First-principles data

* calcium molybdate (CaMoO4) (#125): DFT (r2SCAN) (remark: doubtful: two programs disagree under PBEsol) k at 193 nm 0.666
* AuAgBr4 (#12): rev-vdW-DF2 k at 193 nm 1.514
* KSrAs (P4/nmm): DFT (PBEsol) k at 193 nm 0.910
* Ba2TeSe2 (#139): SG4 k at 193 nm 1.865
* ZrSr2O2Te2 (#139): DFT (PBEsol) k at 193 nm 2.095
* VMgO3 (#63): DFT (r2SCAN) (remark: doubtful: two programs disagree under PBEsol) k at 193 nm 0.898
* FrKLaAgCl6 (F-43m): DFT (PBEsol) k at 193 nm 1.267, orientationally averaged refractive index in the long-wavelength limit 1.793, optical birefringence (extraordinary minus ordinary) 0.000
* ScSeCl (#59): rev-vdW-DF2 k at 193 nm 1.364
* NaHTe (#129): DFT-LDA k at 193 nm 1.821
* NiPtTi2Si2 (#160): DFT (PBEsol) k at 193 nm 2.518
* PdK2H3Cl (#38): DFT (PBEsol) k at 193 nm 0.625, orientationally averaged refractive index in the long-wavelength limit 1.845
* ScB3N4 (P-43m), P-42m order: OFR2 (remark: doubtful: a label or description may not fit the structure that was computed) k at 193 nm 1.038
* cubic perovskite potassium niobate, uniaxially strained by +1% along [001]: hybrid DFT (HSE06) (remark: doubtful: two programs disagree under PBEsol) k at 193 nm 1.249